Computed values

rock-salt NbC [Fm-3m], r2SCAN structure; HSE06 + Boltzmann transport with a constant relaxation time (remark: the same calculation in r2SCAN missed its lab check on Hall coefficients for a constant mean free path); weak-field ordinary Hall coefficient at 295 K -0.968 ×10⁻¹⁰ m³/C
isolated Rh adatom at an Al-alloyed A-type step edge on Rh(111) (Al in alternate edge sites); PBEsol (remark: the same calculation in r2SCAN+rVV10 missed its lab check on metal adatoms; the added element's arrangement is assumed); adsorption energy at the base of the step, with respect to an isolated atom (negative means binding) -6.371 eV
amorphous-phase Si3N4, reaction Si-N + HF → Si-F + H-N of one molecule with one Si-N bond, lowest found in a search over such bonds; PBE0-D3(BJ) on r2SCAN+rVV10 geometries (remark: the same calculation in r2SCAN+rVV10 missed its lab check on reaction energies; a learned potential made the glass; the attacked bond doesn't fully break); reaction energy relative to the gas-phase molecule and the pristine glass (negative = exothermic) -1.94 eV
(001)-oriented TiO2/HfO2 superlattice in the rutile structure, 1 and 1 cation planes in turn, stress-free, space group Cmm2, the ideal rutile cell's axes a ≤ b; PBEsol on r2SCAN+rVV10 geometries (remark: not checked against measurements); average Born effective charge of Hf along the a axis 6.05 e; mean Hf BEC along b 6.05 e; mean Hf Born charge Z* parallel to the c axis 6.20 e; average Born effective charge of Ti along the a axis 5.34 e; mean Ti BEC along b 5.34 e; mean Ti Born charge Z* parallel to the c axis 6.05 e
SiMeCl3 adsorbed on hydroxylated monoclinic ZrO2(-111), with 4.5 bridging OH per nm², coverage 0.75 per nm², reacted: split into SiCH3Cl2 (on O and Zr) and Cl (on Zr), 1 Si-Cl bond opened; r2SCAN+rVV10 (remark: not checked against measurements; other products may be lower); reactive chemisorption energy, gas-phase reference (negative = exothermic) -2.42 eV
atomic Cl on the Si-terminated tetragonal MoSi2(112) surface, 1.2 Cl atoms/nm², most stable site; rev-vdW-DF2; vibrational wavenumber of Cl in the frozen host (lowest of its three modes) 48 cm⁻¹; vibrational wavenumber of Cl in the frozen host (intermediate mode of three) 74 cm⁻¹; highest of the three Cl normal-mode frequencies in a rigid host 312 cm⁻¹
β-Ga2O3, manganese incorporated on the gallium sublattice, on the Ga site with 6 O neighbours at a mean 2.00 Å, net spin 3 μB at charge +1 and 4 μB at charge 0; r2SCAN; ΔQ (+1/0) 1.98 amu^½ Å; largest atomic displacement between the +1 and 0 charge states 0.23 Å
Co [P6_3/mmc], freestanding (0001) thin film (t = 1.78 nm), 9 atomic layers; r2SCAN on rescaled PBEsol geometries; N(E_F) 0.764 states/(eV atom)
Zr-alloyed BaTiO3 perovskite with 7 Zr on the Ti sublattice per 8 formula units, one quasi-random cell, stress-free, space group P1; r2SCAN+rVV10 (remark: not checked against measurements; its symmetry isn't settled); maximum O displacement from the ideal position 0.09 Å
TaN [Fm-3m], randomly located nitrogen vacancy defects (V_N), 2.9 per 100 lattice sites, or 6% of the N sites, atoms at rest, averaged over directions; PBEsol + Kubo-Greenwood (remark: not checked against measurements; may be somewhat high, as the method gives the perfect crystal a resistivity too; the perfect host distorts too; part may come from the host's own distortion); electrical resistivity in the T → 0 limit 57.3 uOhm cm; ρ_res/c (c = defect concentration) 20 μΩ cm per % of sites
bare C54-TiSi2(001), surface Ti atom (bonded to 8 Si, and to Cl of the adsorbate; level with the adsorbate-free surface's top heavy atom; one of 2 alike) beside reacted TiCl4 (split into Cl3Ti (on Si and Ti) and Cl (on Ti)), coverage 0.64 per nm²; RPBE ΔSCF on r2SCAN+rVV10 geometries (remark: its lab check passed, but had no case like this; the thin slab distorts; the surface is metastable, as it has a lower form; its calibration, in a metal, may not carry over; other products may be lower); Ti 2p3/2 BE (vs. E_F, one-point calibration to experiment) 454.05 eV
amorphous Ga-Zn oxide (Ga:Zn = 2:1), O atom (bonded to 3 Ga; 3.20 Å from the defect) at an O vacancy holding one H (charge -1; as H on metal; the missing O was bonded to 2 Ga and 1 Zn; nearest metals Ga at 1.4 Å, Zn at 1.5 Å, Ga at 2.1 Å, Zn at 3.1 Å and Ga at 3.3 Å); HSE06 on r2SCAN geometries (remark: such values missed their lab check; a learned potential made the glass; metals trap two of the electrons, and in HSE06 such forms are almost never as stable as charge +1); ¹⁷O QCC (C_Q) 5.77 MHz
product complex of the gas-phase ligand exchange Ru(acac)2(CO)2 + SiH2Cl2 → Ru(acac)Cl(CO)2 + SiH2ClOC(CH3)(CHC(CH3)(O)), singlet; acac: acetylacetonate; PBE0-D3(BJ)//ωB97X-D3(BJ) (remark: not checked against measurements); ΔH_298 with respect to the isolated reactants -35.7 kJ mol⁻¹
wz-GaN with Ge and compensating vacancies on 18.8% and 6.25% of the cation lattice sites, respectively, stress-free, one quasi-random Ga36Ge9N48 cell; HSE06 (remark: not checked against measurements); low-frequency dielectric constant for E ⊥ c, clamped cell 9.41; static dielectric constant along c at fixed strain 10.54
single nickel atom adsorbed on the Al/Ni-terminated (211) face of NiAl in the CsCl structure, ideal cut; RPBE + transition-state theory with r2SCAN vibrations (remark: the same calculation in r2SCAN missed its lab check on pure metals' adatoms; its lowest form is Ni on Al's site plus Al adatom); log10 of the single-defect diffusivity in the [01-1] direction in cm² s⁻¹ at 300 °C -10.1; lg(δD) for surface mass transport parallel to [01-1], δD in cm³/s, T = 100 °C, stoichiometric crystal -30.0; lg(δD) for surface mass transport parallel to [01-1], δD in cm³/s, T = 300 °C, stoichiometric crystal -22.9; lg(δD) for surface mass transport parallel to [01-1], δD in cm³/s, T = 400 °C, stoichiometric crystal -21.0
W-substituted SnO2 (P42/mnm, 3.12% of the Sn sublattice, dopant concentration 8.6×10²⁰ cm⁻³), periodic array of neutral dopants, at the undoped r2SCAN lattice, no spin-orbit coupling; TASK on r2SCAN geometries (remark: the same calculation in HSE06 missed its lab check; dopant states pin the Fermi level, so the carrier count is an estimate); calculated doped-minus-undoped band gap difference using the host-like band edges 0.077 eV
CHF3 on the 2×1 reconstructed Ge(100) surface terminated by one H per dimer atom, coverage 0.78 per nm², intact; r2SCAN+rVV10 (remark: not checked against measurements); adsorption energy (negative if bound) -0.22 eV
a-TiO2 with a surface OH coverage of 4.1 per nm², reaction O-H* + Hf(NMe2)4 → O-Hf(NMe2)3* + HNMe2 (Hf(NMe2)4 = tetrakis(dimethylamido)hafnium) at a full inhibitor layer of trimethoxy(propyl)silane (bound by Si(nPr)(OMe)3 + H* → SiC5H13O2* + CH4O; 2.0 per nm²), 1.46 nm² cell; optB88-vdW//r2SCAN+rVV10 (remark: not checked against measurements; from a constrained structure, not a true saddle; one patch of a glass that a learned potential made; other bonds change too; the top may be a constrained point on the way into the layer); TS energy relative to separated reactants -0.62 eV; activation energy E_a referenced to the adsorbed state 0.61 eV; shift of the transition-state energy by the inhibitor, inhibited less uninhibited surface, each at its best site 1.55 eV
α-Al2O3 [R-3c], Sb on Al's site, charge -1, spin 1/2, about C3 symmetry; DD-PBE0 on HSE06 geometries; net unpaired spin on all aluminum atoms combined 0.04 electrons; net unpaired spin on all oxygen atoms combined 0.42 electrons; net unpaired spin on all antimony atoms combined 0.54 electrons
gas-phase ion-pair formation e⁻ + AlH(tBu) → AlH⁻ + tBu⁺ + e⁻; PBE0-D3(BJ)//ωB97X-D3(BJ) (remark: not checked against measurements); minimum energy thermochemically required for the reaction at 0 K 7.86 eV
cyclo[CH(SiCl)CHCHCHCH]* → cyclo[CH(Si)CHCHCHCH]* + Cl* on Si-terminated PtSi(011) (b < a < c); harmonic transition-state theory on RPBE//rev-vdW-DF2 (remark: only an estimate, as no saddle converged); 200 °C forward rate constant, log10(k/s⁻¹) 7.5; 300 °C forward rate constant, log10(k/s⁻¹) 8.4; 400 °C forward rate constant, log10(k/s⁻¹) 9.0; base-10 logarithm of the per-site reverse rate constant in s⁻¹ at 300 °C and unit coverages 5.3
alpha-quartz SiO2, fluorine interstitial, charge -1; r2SCAN (remark: such values missed their lab check); initial-state O 1s BE shift vs. pristine bulk (one atom at 2.3 Å from the defect center, lower-valued of 2 distinct environments there) -1.82 eV; initial-state O 1s core-level binding energy shift relative to the pristine crystal for an atom 2.3 Å from the defect center (higher value of 2 inequivalent site types at that distance) -1.64 eV; defect-induced change in the 1s binding energy of one oxygen atom 2.4 Å from the center of the defect (initial-state model, relative to the perfect crystal) -1.58 eV; mean initial-state O 1s binding energy shift of 2 atoms at 2.6 Å from the defect centre, relative to the pristine crystal -1.02 eV; defect-induced change in the 1s binding energy of one oxygen atom 2.7 Å from the center of the defect (initial-state model, relative to the perfect crystal) -0.89 eV; defect-induced change in the 1s binding energy of one oxygen atom 2.8 Å from the center of the defect (initial-state model, relative to the perfect crystal) -0.82 eV
HfO2 [Pca2_1], fluorine incorporated on the oxygen sublattice, in its lowest form at each charge; DD-r2SCAN (remark: not checked against measurements); (+/-) defect level above the top of the valence band 6.02 eV; pressure derivative of the (+1/-1) level position above the valence-band maximum 13 meV/GPa; ∂(E_CBM − ε(+1/-1))/∂P -1 meV/GPa
2-atom cobalt cluster on the (110) surface of molybdenum, lowest flat-lying form; r2SCAN+rVV10 (remark: its magnetic state differs between methods); shortest Co-Co bond length in the cluster 2.54 Å; nearest-neighbour distance to surface Mo 2.41 Å; sum of the Bader charges of the cluster atoms -0.48 e; total Hirshfeld spin moment of the cluster 3.8 μB; cluster adhesion energy referenced to the unrelaxed gas-phase cluster in its supported shape (positive means bound) 7.01 eV
RuAl [Pm-3m], Cl trapped at a vacancy of Al, Cl next to 8 Ru and 6 Al, including the vacancy's formation, Cl taken from HCl with release of H2, removed Al referred to the pure element; PBEsol on rescaled r2SCAN geometries (remark: not checked against measurements); solution energy E_sol excluding zero-point energy 4.76 eV; energy of solution corrected for zero-point vibrations using r2SCAN frequencies 4.74 eV
GaN with 37.5% cation-site Sc doping in the layered-hexagonal (h-BN-type) phase, layers held planar, stress-free, one quasi-random Ga30Sc18N48 cell; r2SCAN+rVV10 (remark: not checked against measurements); energy relative to the wurtzite-type (B4) structure 166.1 meV per formula unit
fluorinated In2O3(111) (bixbyite), 3.4 bridging F per nm², after replacing each of 3.4 O per nm² with 2 F, reaction O(surface) + F2(g) → 2 F(surface) + 1/2 O2(g), 1.78 nm² cell; r2SCAN+rVV10 (remark: not checked against measurements; a rebuilt layer, which a real surface needn't reach); mean reaction energy between zero coverage and this coverage -4.65 eV
potassium–chromium neutral-atom pair in isolation, lowest electronic state found, relative to the separate atoms; scalar-relativistic Hartree-Fock (remark: not checked against measurements); interatomic potential energy U(r) at r = 1.8 Å 5.761 eV; interatomic potential energy U(r) at r = 2 Å 3.371 eV; interatomic potential energy U(r) at r = 2.2 Å 2.082 eV; interatomic potential energy U(r) at r = 2.4 Å 1.308 eV; interatomic potential energy U(r) at r = 2.6 Å 0.806 eV; interatomic potential energy U(r) at r = 2.8 Å 0.473 eV
diamond cubic Si [Fd-3m], Cr on Si's site, in its lowest form at each charge; DD-r2SCAN; lowest principal value of the elastic dipole tensor for q = -1, E_F = E_VBM (positive = expansive) -1.0 eV; intermediate principal double-force moment of the defect (elastic dipole, positive = expansive), charge -1, Fermi level at the top of the valence band -0.1 eV; largest elastic dipole eigenvalue at charge -1, Fermi energy at the valence-band maximum (positive if the lattice expands) 8.4 eV
amorphous InGaZnO4, O atom (bonded to 1 In, 1 Ga and 2 Zn; 3.01 Å from the defect) at an O vacancy holding one H (charge +1; as H on metal; the missing O was bonded to 1 In, 1 Ga and 1 Zn; nearest metals In at 1.9 Å, Ga at 2.3 Å, Zn at 2.4 Å, In at 2.8 Å and In at 3.4 Å); r2SCAN (remark: not checked against measurements; a learned potential made the glass; without the cell's charged background, about 0.2 eV higher per unit of positive charge; with the core hole its sign may differ); initial-state ΔBE(O 1s) vs. the O mean in the defect-free film -0.28 eV; defect-induced initial-state shift in the O 1s binding energy of the same atom -0.19 eV
p(2×2)-O/Ir(111) (0.25 ML, fcc hollow), C atom (bonded to O and 2 C) of intact adsorbed acetone, coverage 0.98 per nm²; r2SCAN ΔSCF on r2SCAN+rVV10 geometries; C 1s BE (vs. E_F, one-point calibration to experiment) 286.01 eV
pristine Ru(0001), I atom (bonded to 3 Ru of the surface; one of 4 alike) of reacted SiI4 (split into Si (on Ru) and 4 × I (on Ru)), coverage 0.99 per nm²; PBEsol ΔSCF on r2SCAN+rVV10 geometries (remark: its lab check passed, but had no case like this; other products may be lower); I 3d5/2 BE (vs. E_F, one-point calibration to experiment) 619.95 eV